Calculated properties

According to HSE06 on r2SCAN geometries, an O atom (neighbours Ga at 1.81 Å (which has 4 O), Zn at 1.95 Å (4 O), Zn at 1.95 Å (4 O); 3.18 Å from the defect) at an O vacancy holding one H (charge +1; as H on metal; the missing O was bonded to 1 Ga and 3 Zn; nearest metals Zn at 1.7 Å, Zn at 2.1 Å, Zn at 2.2 Å, Ga at 3.0 Å and Zn at 3.4 Å) in amorphous GaZnO_x (Ga/Zn = 1/5) (remark: such values missed their lab check; a learned potential made the glass; the sign means little, as η is near 1) has a ¹⁷O quadrupole coupling constant (C_Q) of -5.59 MHz and a quadrupolar asymmetry parameter ηQ of 0.99. According to DFT-r2SCAN, an O atom (bonded to 1 In and 2 Ga; 2.84 Å from the defect) at an O vacancy with one H 2.1 Å away (charge -1; as H on metal; the missing O was bonded to 1 Ga and 3 Zn; the metals nearest to the vacant site are Ga at 1.5 Å, Zn at 1.7 Å, Zn at 1.8 Å, Zn at 2.0 Å and Zn at 3.3 Å) in amorphous InGaZnO_x (In/Ga/Zn molar ratio 1/1/2) (remark: such values missed their lab check; a learned potential made the glass; it may ionize in a larger cell; metals trap two of the electrons, and in HSE06 such forms are almost never as stable as charge +1) has a ¹⁷O quadrupole coupling constant (C_Q) of 5.67 MHz and a quadrupolar asymmetry parameter ηQ of 0.29. According to LAK on r2SCAN geometries, an O atom (bonded to 3 In at 2.05 to 2.11 Å) in amorphous In-Zn oxide (In:Zn = 5:1) (defect-free, quenched sample 7) (remark: such values missed their lab check; a learned potential made the glass) has a ¹⁷O quadrupole coupling constant (C_Q) of 5.08 MHz. According to r2SCAN with semicore states, an O atom (bonded to 1 In and 3 Zn at 1.93 to 2.14 Å) in amorphous InZnO_x (In/Zn = 2/1) (defect-free, quenched sample 8) (remark: such values missed their lab check; a learned potential made the glass) has a ¹⁷O quadrupole coupling constant (C_Q) of 2.18 MHz. At the LAK on r2SCAN geometries level, an O atom (bonded to 1 In and 2 Ga; 3.42 Å from the defect) at an O vacancy holding one H (charge +1; as H on metal; the missing O was bonded to 1 In, 2 Ga and 1 Zn; nearest metals Ga at 1.8 Å, Zn at 2.2 Å, In at 2.4 Å, Ga at 3.1 Å and Zn at 3.5 Å) in amorphous InGaZnO_x (In/Ga/Zn molar ratio 2/3/1) (remark: such values missed their lab check; a learned potential made the glass; includes a lasting rearrangement of the glass) shows a ¹⁷O quadrupole coupling constant (C_Q) of 4.90 MHz. According to r2SCAN with semicore states, an O atom (bonded to 4 In at 2.12 to 2.26 Å) in amorphous InGaO_x (In/Ga = 2/1) (defect-free, quenched sample 7) (remark: such values missed their lab check; a learned potential made the glass) has a ¹⁷O quadrupole coupling constant (C_Q) of 4.70 MHz. At the DFT-r2SCAN level, an O atom (bonded to 1 In and 2 Ga; 2.52 Å from the defect) at an O vacancy holding one H (charge +1; as H on metal; the missing O was bonded to 1 In and 2 Ga; nearest metals Ga at 1.6 Å, In at 2.2 Å, Ga at 2.8 Å, In at 3.4 Å and Ga at 3.6 Å) in amorphous In-Ga oxide (In:Ga = 1:1) (remark: such values missed their lab check; a learned potential made the glass; includes a lasting rearrangement of the glass) shows a ¹⁷O quadrupole coupling constant (C_Q) of 6.26 MHz and a quadrupolar asymmetry parameter ηQ of 0.24. At the LAK on r2SCAN geometries level, an O atom (bonded to 2 In and 2 Ga; 2.30 Å from the defect) at an O vacancy holding one H (charge +1; as H on metal; the missing O was bonded to 1 In and 3 Ga; nearest metals Ga at 1.9 Å, Ga at 1.9 Å, Ga at 2.2 Å, In at 2.3 Å and Ga at 3.4 Å) in amorphous InGaO_x (In/Ga = 1/2) (remark: such values missed their lab check; a learned potential made the glass) shows a ¹⁷O quadrupole coupling constant (C_Q) of -2.50 MHz. At the LAK on r2SCAN geometries level, an O atom (bonded to 2 Ga and 2 Zn; 3.64 Å from the defect) at interstitial H (charge -1; as a hydroxyl; nearest metals Zn at 2.4 Å, Ga at 2.4 Å, Ga at 2.4 Å, Zn at 2.5 Å and Ga at 2.6 Å) in amorphous GaZnO_x (Ga/Zn = 2/1) (remark: such values missed their lab check; a learned potential made the glass; metals trap two of the electrons; includes a lasting rearrangement of the glass) shows a ¹⁷O quadrupole coupling constant (C_Q) of 3.28 MHz. At the LAK on r2SCAN geometries level, an O atom (bonded to 2 In and 2 Zn; 3.93 Å from the defect) at an O vacancy holding one H (charge +1; as H on metal; the missing O was bonded to 2 In and 2 Zn; nearest metals Zn at 1.7 Å, Zn at 1.8 Å, In at 2.5 Å, In at 2.7 Å and Zn at 3.6 Å) in amorphous InGaZnO_x (In/Ga/Zn molar ratio 3/1/1) (remark: such values missed their lab check; a learned potential made the glass) shows a ¹⁷O quadrupole coupling constant (C_Q) of 2.61 MHz. At the HSE06 on r2SCAN geometries level, an O atom (bonded to 1 In, 1 Ga and 2 Zn; 3.09 Å from the defect) at an O vacancy holding one H (charge -1; as H on metal; the missing O was bonded to 1 In, 1 Ga and 2 Zn; nearest metals Ga at 1.7 Å, Zn at 1.9 Å, In at 2.1 Å, Zn at 2.2 Å and Zn at 3.4 Å) in amorphous InGaZnO4 (cooled at 270 K/ps) (remark: such values missed their lab check; a learned potential made the glass; metals trap two of the electrons, and in HSE06 such forms are almost never as stable as charge +1) shows a ¹⁷O quadrupole coupling constant (C_Q) of 4.08 MHz. At the DFT-r2SCAN level, an O atom (bonded to 3 Ga; 3.69 Å from the defect) at interstitial H (charge -1; as a hydroxyl; nearest metals In at 2.6 Å, In at 2.6 Å, Ga at 2.7 Å, Ga at 2.8 Å and Ga at 3.0 Å) in amorphous InGaZnO_x (In/Ga/Zn molar ratio 1/2/1) (remark: such values missed their lab check; a learned potential made the glass; metals trap two of the electrons, and in HSE06 such forms are almost never as stable as charge +1; includes a lasting rearrangement of the glass) shows a ¹⁷O quadrupole coupling constant (C_Q) of 5.23 MHz and a quadrupolar asymmetry parameter ηQ of 0.48. At the r2SCAN with semicore states level, an O atom (bonded to 1 Ga and 2 Zn at 1.80 to 1.95 Å) in amorphous InGaZnO_x (In/Ga/Zn molar ratio 3/2/1) (defect-free, quenched sample 6) (remark: such values missed their lab check; a learned potential made the glass; the sign means little, as η is near 1) shows a ¹⁷O quadrupole coupling constant (C_Q) of -4.18 MHz. According to DFT-r2SCAN, an O atom (bonded to 2 In and 2 Zn; 2.94 Å from the defect) at an O vacancy with one H 2.5 Å away (charge -1; as H on metal; the missing O was bonded to 3 In; the metals nearest to the vacant site are In at 1.9 Å, In at 2.2 Å, In at 2.4 Å, In at 2.5 Å and Ga at 3.6 Å) in amorphous In-Ga-Zn oxide (In:Ga:Zn = 5:1:6) (remark: such values missed their lab check; a learned potential made the glass; it may ionize in a larger cell; metals trap two of the electrons, and in HSE06 such forms are almost never as stable as charge +1; includes a lasting rearrangement of the glass) has a ¹⁷O quadrupole coupling constant (C_Q) of -1.30 MHz and a quadrupolar asymmetry parameter ηQ of 0.38. According to HSE06 on r2SCAN geometries, an O atom (bonded to 2 Ga and 1 Zn; to 3 Ga and 1 Zn without the defect; 2.38 Å from the defect) at an O vacancy (charge +2; the missing O was bonded to 3 Ga; nearest metals Ga at 2.2 Å, Ga at 2.4 Å, Ga at 2.5 Å, Ga at 2.5 Å and Ga at 2.8 Å) in amorphous GaZnO_x (Ga/Zn = 5/1) (remark: such values missed their lab check; a learned potential made the glass; includes a lasting rearrangement of the glass; the sign means little, as η is near 1) has a ¹⁷O quadrupole coupling constant (C_Q) of -5.04 MHz. At the LAK on r2SCAN geometries level, an O atom (bonded to 1 Ga and 3 Zn; 3.43 Å from the defect) at an O vacancy holding one H (charge +1; as H on metal; the missing O was bonded to 1 Ga and 2 Zn; nearest metals Ga at 1.7 Å, Zn at 1.9 Å, Zn at 3.3 Å, Zn at 3.3 Å and Ga at 3.3 Å) in amorphous GaZnO_x (Ga/Zn = 1/2) (remark: such values missed their lab check; a learned potential made the glass) shows a ¹⁷O quadrupole coupling constant (C_Q) of -2.00 MHz. At the LAK on r2SCAN geometries level, an O atom (bonded to 1 In and 2 Ga; 3.28 Å from the defect) at an O vacancy (charge +2; the missing O was bonded to 3 Ga; nearest metals Ga at 1.4 Å, Ga at 2.2 Å, Ga at 2.4 Å, Ga at 3.4 Å and Ga at 3.5 Å) in amorphous In-Ga oxide (In:Ga = 1:5) (remark: such values missed their lab check; a learned potential made the glass; the structure isn't a minimum in HSE06; includes a lasting rearrangement of the glass) shows a ¹⁷O quadrupole coupling constant (C_Q) of 5.48 MHz. According to LAK on r2SCAN geometries, an O atom (bonded to 2 In and 2 Zn at 1.91 to 2.28 Å) in amorphous InZnO_x (In/Zn = 1/5) (defect-free, quenched sample 5) (remark: such values missed their lab check; a learned potential made the glass) has a ¹⁷O quadrupole coupling constant (C_Q) of -1.53 MHz. According to LAK on r2SCAN geometries, an O atom (neighbours Zn at 1.99 Å (which has 3 O), Zn at 2.06 Å (4 O), In at 2.12 Å (5 O), In at 2.19 Å (6 O); 2.0 Å from the defect) at an O vacancy (charge 0; the missing O was bonded to 3 In and 1 Zn; nearest metals In at 1.8 Å, In at 2.0 Å, Zn at 2.5 Å, In at 2.7 Å and In at 3.5 Å) in amorphous In-Zn oxide (In:Zn = 1:3) (remark: such values missed their lab check; a learned potential made the glass; it may ionize in a larger cell) has a ¹⁷O quadrupole coupling constant (C_Q) of -2.99 MHz and a quadrupolar asymmetry parameter ηQ of 0.62. According to r2SCAN with semicore states, an O atom (bonded to 4 In at 2.15 to 2.37 Å) in amorphous InGaO_x (In/Ga = 3/1) (defect-free, quenched sample 6) (remark: such values missed their lab check; a learned potential made the glass) has a ¹⁷O quadrupole coupling constant (C_Q) of -2.27 MHz. According to LAK on r2SCAN geometries, an O atom (neighbours Zn at 1.90 Å (which has 2 O), Zn at 1.96 Å (4 O), Zn at 2.03 Å (5 O), Zn at 2.08 Å (4 O); 2.83 Å from the defect) at an O vacancy (charge 0; the missing O was bonded to 1 In and 2 Zn; nearest metals Zn at 1.2 Å, In at 1.8 Å, Zn at 2.5 Å, Zn at 3.3 Å and Zn at 3.3 Å) in amorphous In-Ga-Zn oxide (In:Ga:Zn = 2:1:3) (remark: such values missed their lab check; a learned potential made the glass) has a ¹⁷O quadrupole coupling constant (C_Q) of 1.54 MHz and a quadrupolar asymmetry parameter ηQ of 0.35. At the LAK on r2SCAN geometries level, an O atom (bonded to 1 In, 2 Ga and 1 Zn; 2.57 Å from the defect) at an O vacancy (charge +2; the missing O was bonded to 1 In, 2 Ga and 1 Zn; nearest metals Ga at 1.9 Å, Zn at 2.2 Å, In at 2.3 Å, Ga at 2.4 Å and Ga at 3.5 Å) in amorphous InGaZnO_x (In/Ga/Zn molar ratio 1/4/1) (remark: such values missed their lab check; a learned potential made the glass; includes a lasting rearrangement of the glass) shows a ¹⁷O quadrupole coupling constant (C_Q) of -2.79 MHz. According to LAK on r2SCAN geometries, an O atom (bonded to 2 Ga and 1 Zn at 1.85 to 2.03 Å) in amorphous GaZnO_x (Ga/Zn = 1/1) (defect-free, quenched sample 4) (remark: such values missed their lab check; a learned potential made the glass) has a ¹⁷O quadrupole coupling constant (C_Q) of 3.16 MHz. At the DFT-r2SCAN level, an O atom (bonded to 3 Ga; 2.89 Å from the defect) at an O vacancy holding one H (charge +1; as H on metal; the missing O was bonded to 3 Ga; nearest metals Ga at 1.9 Å, Ga at 2.2 Å, Ga at 2.2 Å, Ga at 3.2 Å and Ga at 3.4 Å) in amorphous Ga2O3 (a-Ga2O3) (remark: such values missed their lab check; a learned potential made the glass) shows a ¹⁷O quadrupole coupling constant (C_Q) of 5.65 MHz and a quadrupolar asymmetry parameter ηQ of 0.15.